## Si-I, Os at an interstitial site, charge -1, spin 1/2, about D2d symmetry, nucleus: Si with 4 Si at 2.30 to 2.39 Å and 1 Os at 2.46 Å, 2.46 Å from the atom with the most spin, mean of 4 alike
r²SCAN on HSE06 geometries results
remark: the isotropic part lacks core polarization
isotropic ²⁹Si hyperfine coupling a: -21.4 MHz
axial ²⁹Si hyperfine coupling b (A∥ = a + 2b): -10.1 MHz